The point defect Ge(B) (site 3 of 3) in AlBP₂ [P3m1, No. 156] (1 in every 9 substituted) was studied in r²SCAN, where its lattice constant a equals 3.557 angstrom, its lattice constant c equals 17.99 angstrom, its average of the 4 shortest interatomic distances from the doping site equals 2.452 angstrom and its change in average atomic volume equals 3.132 %.

A thin film exposing the (112̄0) face of gallium(III) phosphide (GaP) (~8 Å thick) was studied in GGA-PBE, where its lattice constant a equals 6.394 angstrom, its unit-cell edge length b equals 6.720 angstrom, its average nearest-neighbor distance equals 2.343 angstrom and its thickness between the outermost atoms equals 6.189 angstrom.

AgAuO [Cmme, No. 67] was studied in GGA-PBEsol, where its lattice constant a equals 6.356 angstrom, its unit-cell edge length b equals 7.607 angstrom and its lattice constant c equals 4.245 angstrom.

TiNbCo4 [F-43m] was studied in GGA-PBE, where its lattice constant a equals 6.677 angstrom.